strained cells' levels (r2SCAN, without spin-orbit coupling) gives Ga2AlN3 (gallium aluminum nitride) (space group Imm2, #44) a DP constant for holes of 2.8 eV.

strained cells' levels (r2SCAN, without spin-orbit coupling) gives GaAl4Sb5 (gallium aluminum antimonide) (space group Imm2, #44) a DP constant for holes of 2.9 eV.

strained cells' levels (r2SCAN, without spin-orbit coupling) predicts that Al2SiTe (space group I-42d) has a DP constant for holes of 1.7 eV.

strained cells' levels (r2SCAN, without spin-orbit coupling) predicts that AgZn2InTe4 (silver zinc indium telluride) (space group I-42m, #121) has a DP constant for holes of 2.4 eV.